Simulation summary

Compound & Space group & Case & Theory & Remark & Result & measured \\
\hline
Nb$_2$O$_5$ & P2$_1$/m, #11 & freestanding sheet, 2 layers & HSE06@PBE & - & calculated energy band gap 4.68 eV & Nb2O5 (phase not stated): band gap 3.4 eV (n-type) \\
GeNV$_3$ & Cmcm, #63 & $\mathrm{O_{N}}$, 1 in 6 & DFT-PBEsol & - & substitution energy -0.67 eV & - \\
AlCo & R$\bar{3}$m, #166 & (10$\bar{1}$0) surface, 5.4 Å film & PET-OMat-S (machine-learned potential) & - & specific surface energy 1.72 J/m2 & - \\
Sn3S4Se2 & P-3m1 & As substituting for Se, 1 in 8 & vdW-DF2 & doubtful & net magnetic moment of the simulation cell (spin only) 0.020 μB; maximum spin magnetic moment on a single atom 0.007 μB & - \\
Al$_4$Ni$_3$ & C2/m, #12 & (001) surface, 9.0 Å film & DFT-PBE & - & work function 4.16 eV & - \\
Cd$_3$MgO$_4$ & Pm$\bar{3}$m, #221 & - & DFT-PBE & - & formation enthalpy -1.33 eV atom⁻¹ & - \\
TiSiC2 & P3m1 & Ta substituting for Ti (site 2 of 3), 1 in 9 & SCAN & doubtful: it includes the strain energy of another functional's geometry & substitution energy 0.95 eV & - \\
α-cristobalite-like CO$_2$ & - & (001) surface, 9.9 Å film & hybrid DFT (HSE06) & - & ionization potential (IP) 10.57 eV & - \\
MoTaV$_4$ & F$\bar{4}$3m, #216 & $\mathrm{v_{Mo}}^{×}$, 24-atom cell, from the pure elements & SevenNet-0 (machine-learned potential) & - & defect formation enthalpy ΔH$_f$ 3.77 eV & - \\
In3AlGa2Zn3O12 & Cm & - & SevenNet-l3i5 (machine-learned potential) & - & volume per atom 12.0 Å3/atom & - \\
AlSnN2Br & I-4m2 & (100) surface, 7.4 Å film & DFT-PBEsol & - & average nearest-neighbor distance 2.000 Å; slab thickness d between the centres of the outermost atoms 6.345 Å; minimum nearest-neighbour distance 1.747 Å & - \\
Fe3Co2Ni & P-3m1 & (11-20) surface, 8.0 Å film & DFT-PBE & - & net spin moment 2.13 μB per atom & - \\